DFT results

## single Co adatom on the Mo(110) surface alloy with 25 at.% Al in the outermost layer
RPBE results
remark: not checked against measurements; functionals disagree on its spin; the added element's arrangement is assumed
hopping diffusion barrier in the easiest direction: 0.660 eV

## gas-phase electron-impact dissociative ionization e + GeF(OH) → GeF⁺ + OH + 2e
B2GP-PLYP-D3(BJ)//ωB97X-D3(BJ) results
remark: not checked against measurements
thermochemical threshold energy at 0 K: 12.09 eV

## adsorbate-free Ru(0001), surface Ru atom (bonded to 9 Ru, and to C of the adsorbate; level with the adsorbate-free surface's top heavy atom) beside intact adsorbed HfCp2Me2, adsorption density 0.99 nm⁻²
r2SCAN on r2SCAN+rVV10 geometries results
remark: at best metastable, as a reacted form is lower
Bader charge of Ru (ground state): 0.10 e
Bader charge of Ru (with the core hole, counting its charge): -0.20 e

## free-standing Hf0.5Zr0.5O2 slab (parent phase: monoclinic P21/c, orientation: (100), cation layers: 6), alternating Hf and Zr planes, 1 HF adsorbed per 27 Å² cell on each surface
one-shot HSE06 on r2SCAN+rVV10 orbitals and geometries results
remark: this method missed its lab check; sensitive to the arrangement of H; the k-mesh can miss a band edge
ionisation energy (from the bulk band edge, mean of both faces): 9.02 eV